DFT (LDA) gives wurtzite-structure AlN with 16.7% of its cation sites occupied by Gd ((0001) film at -2% biaxial strain, one quasi-random Al40Gd8N48 cell, uniform polarization reversal through the layered hexagonal structure) a spontaneous polarization Ps (half the switched charge along c) of 132.9 μC cm⁻².
DFT-PBEsol predicts that wurtzite AlN with Sc on 33.3% of the cation sites, with the dopants confined to every second basal plane (stress-free, Al32Sc16N48 cell, uniform polarization reversal through the layered hexagonal structure) has a spontaneous polarization Ps (half the switched charge along c) of 113.2 μC cm⁻².